DFT results

Q: What does ωB97M-V/C-PCM//B3LYP-D4 give for the aqueous cleavage of the Si-O bond of SiH(SiH3)2-OH (a cluster model of silicon) by acid hydrolysis with H3O⁺ (3 further explicit waters, etchant at 1 mol/L, associative path) (remark: this method missed its lab check; the change with temperature is unreliable; probably too high, as the hydronium must stay beside the bond)?
A: The log10 of the Eyring rate constant per bond (s⁻¹) at 80 °C and 1 M etchant is 3.9 and the log10 of the Eyring rate constant per bond (s⁻¹) at 160 °C and 1 M etchant is 3.9.

Task: estimate the PBEsol on r²SCAN+rVV10 geometries result for a shorted capacitor of wurtzite Ga0.67Sc0.33N (0001) between N-ended VN(111) electrodes (8 cation planes thick, ordered alloy with zigzag chains of the rarer cation, rock-salt VN strained to fit the film, abrupt single-domain model) (remark: the same calculation in r2SCAN+rVV10 missed its lab check; an electrode reconstructed; includes any change in the interface's bonding).
Answer: change in electron Schottky barrier height on polarization reversal (P away from minus toward the electrode) 0.33 eV

Q: What does r2SCAN give for an O atom (bonded to 2 Ga and 1 Zn; 3.86 Å from the defect) at an O vacancy (charge +2; the missing O was bonded to 2 Ga and 1 Zn; nearest metals Ga at 2.1 Å, Zn at 2.1 Å, Ga at 2.5 Å, Zn at 2.8 Å and Ga at 3.1 Å) in amorphous ternary oxide containing gallium and zinc in a mole ratio of 2 to 1 (remark: not checked against measurements; a learned potential made the glass; includes a lasting rearrangement of the glass; without the cell's charged background, about 0.2 eV higher per unit of positive charge; with the core hole its sign may differ)?
A: The initial-state O 1s core-level shift (CLS) from the mean O binding energy in the defect-free film is -0.78 eV and the O 1s binding energy shift in the initial-state approximation, relative to the same atom without the defect is -0.41 eV.

Task: estimate the PBEsol on HSE06 geometries result for a substitutional tin impurity at the hafnium site paired with copper in an interstitial position (Sn_Hf–Cuᵢ) in monoclinic HfO₂ in P2₁/c (charge +2, spin 1/2, about C1 symmetry, nucleus: Hf with 7 O at 2.05 to 2.21 Å, 2.96 Å from the atom with the most spin) (remark: hardly checked against measurements for such a metal; the isotropic part lacks core polarization).
Answer: Hf-177 isotropic HFCC -4.27 MHz and ¹⁷⁷Hf anisotropic hyperfine parameter b (A∥ = a + 2b) 0.21 MHz

Q: What does r2SCAN give for an In atom (bonded to 6 O; 3.57 Å from the defect) at an O vacancy holding one H (charge -1; as H on metal; the missing O was bonded to 2 Ga; nearest metals Ga at 1.9 Å, Ga at 2.3 Å, Zn at 2.6 Å, Ga at 2.9 Å and Zn at 3.0 Å) in amorphous mixed oxide of indium, gallium and zinc in the atomic proportions 1:4:1 (remark: not checked against measurements; a learned potential made the glass; metals trap two of the electrons, and in HSE06 such forms are almost never as stable as charge +1; without the cell's charged background, about 0.2 eV higher per unit of positive charge; with the core hole its sign may differ)?
A: The initial-state In 1s core-level shift (CLS) from the mean In binding energy in the defect-free film is -0.01 eV and the In 1s binding energy shift in the initial-state approximation, relative to the same atom without the defect is -0.31 eV.

Q: What does r2SCAN give for a Zn atom (bonded to 5 O; 3.13 Å from the defect) at an O vacancy holding one H (charge -1; as H on metal; the missing O was bonded to 1 In, 1 Ga and 1 Zn; nearest metals Zn at 1.5 Å, In at 2.1 Å, Ga at 2.5 Å, Zn at 3.3 Å and Zn at 3.4 Å) in amorphous mixed oxide of indium, gallium and zinc in the atomic proportions 5:1:3 (remark: not checked against measurements; a learned potential made the glass; it may ionize in a larger cell; metals trap two of the electrons, and in HSE06 such forms are almost never as stable as charge +1; without the cell's charged background, about 0.2 eV higher per unit of positive charge; with the core hole its sign may differ)?
A: The initial-state Zn 1s core-level shift (CLS) from the mean Zn binding energy in the defect-free film is -0.30 eV and the Zn 1s binding energy shift in the initial-state approximation, relative to the same atom without the defect is -0.09 eV.

Q: What does PBE0-D3(BJ)//ωB97X-D3(BJ) give for the Ta(CH₃)₃Cl₂···PH₃ precursor complex on the gas-phase protolysis pathway to Ta(CH₃)₂(PH₂)Cl₂ + CH₄ (singlet) (remark: not checked against measurements)?
A: The enthalpy change from the free reactants at 298 K is -9.1 kJ mol⁻¹.

Q: What does r²SCAN+rVV10 give for h-BN-like Al₀.₇₅Sc₀.₂₅N with 6.25% Si and 2.08% compensating vacancies on the cation sublattice, constrained to be planar (clamped to the wurtzite phase's (0001) plane at -3% biaxial strain, one quasi-random Al32Sc12Si3N48 cell) (remark: not checked against measurements)?
A: The lattice constant a is 3.116 Å and the lattice constant c is 4.719 Å.

Task: estimate the r²SCAN+rVV10//rev-vdW-DF2 result for the reaction Si2H6* + F* → SiH3SiH2* + HF* on Si-terminated PtSi(011) (axes b < a < c) precovered with 5.1 F per nm² (1.58 nm² cell) (remark: the same calculation in rev-vdW-DF2 missed its lab check on clean surfaces' barriers; the surface itself rearranges; only an estimate, as no saddle converged; the clean surface's value is doubtful).
Answer: transition-state energy relative to that on the clean surface, both referenced to the gas phase 1.72 eV

Task: estimate the RPBE//rev-vdW-DF2 result for *HfCl → *Hf + *Cl on the mixed Hf/N-terminated HfN(100) surface (remark: this method puts whole depositions too far uphill).
Answer: ΔrE for separately adsorbed species 0.47 eV

Q: What does RPBE//r²SCAN+rVV10 give for the etch reaction CdF2(s) + 2 CO(g) → CdF2(CO)2(g) of crystalline CdF₂ in Fm-3m (remark: only r2SCAN+rVV10 has a lab check's verdict)?
A: The energy of the overall reaction per atom removed is 1.39 eV.

Task: estimate the r²SCAN on HSE06 geometries result for C on N's site next to O on N's site in wurtzite AlN in P63mc (charge -1, spin 1/2, about Cs symmetry, nucleus: Al with 3 N at 1.90 to 1.95 Å and 1 O at 2.02 Å, with the most spin, mean of 2 alike) (remark: this charge is never the stable one; the isotropic part lacks core polarization).
Answer: isotropic component of the aluminum-27 hyperfine interaction 206 MHz and axial part b of the aluminum-27 hyperfine interaction (A∥ = A_iso + 2b) 17.7 MHz